We ran SevenNet-l3i5 (machine-learned potential) on sulfur at the phosphorus position (4-fold site) in orthorhombic tungsten diphosphide (1 in 24) and found that its substitutional energy is 0.17 eV.

When LiSrAs(010) surface (Pnma, orthorhombic) (9.0 Å film) is calculated with r²SCAN+rVV10, the E_vac − E_CBM is 1.90 eV.

We ran r²SCAN on GaIn3Sb3As (Pm, monoclinic) and found that its lattice constant a is 7.787 Å, its b is 4.485 Å, its unit-cell parameter c is 7.764 Å, its density is 5.552 g/cm3, its avg. NN distance rNN is 2.675 Å and its mean Sb–neighbor distance (4 nearest neighbors) is 2.779 Å.

When the (010) surface of ScInAlN3 (C2/c) (14.0 Å film) is calculated with TM, the WF is 4.74 eV.

When antimony at the bismuth position in Cs2Rb2HgBi2 (R-3m, rhombohedral) (12.5% Sb) is calculated with HSE06, the calculated largest gap near EF is 0.880 eV and the calculated HOMO-LUMO gap is 0.880 eV.

When cobalt at the rhodium position in NbRhNi4 (F-43m, cubic) (1 in 4) is calculated with PBEsol+DMFT, the largest screened d-shell local moment in the paramagnetic phase is 1.515 μB and the largest instantaneous d-shell moment m_inst is 1.827 μB.

When a (11-20)-cut slab of TaMo2C (about 8 Å thick (on the ordered crystal's own axes)) is calculated with HSE06, the density of states N(E) averaged over approximately EF ± 0.2 eV is 0.564 states/eV per atom.

We ran r²SCAN-L on sulfur at the boron position in Mg2B (C2/m, monoclinic) (1 in 18) and found that its density of states N(E) averaged over approximately EF ± 0.4 eV is 0.296 states/eV per atom.

When the (10-10) surface of La3ZnAl3Si2 (P-62m) (18.7 Å film) is calculated with HISS, the WF is 2.40 eV.

When a (110) slab of cotunnite (lead dichloride) (Pnma, orthorhombic) (3.6 Å film) is calculated with mTASK, the E_vac − E_CBM is 1.70 eV.

We ran PBEsol on zinc at the copper position in copper cobalt germanium sulfide (I-42m, tetragonal) (1 in 8) (remark: not the ground state; doubtful: the moment doesn't fit the electron count, so bands are partly filled on this k-mesh) and found that its density of states N(E) averaged over approximately EF ± 0.4 eV is 0.462 states/eV per atom, its spin polarisation of the electronic states near the Fermi level is -49.92 %, its net spin magnetization integrated over the cell is 10.1 μB and its maximum site-projected spin moment is 1.783 μB.

We ran r²SCAN on Y3Pd2Ga3Ge (P-62m, hexagonal) and found that its lattice constant a is 7.406 Å, its unit-cell parameter c is 3.798 Å, its density is 7.008 g/cm3, its avg. NN distance rNN is 2.800 Å and its smallest interatomic separation is 2.734 Å.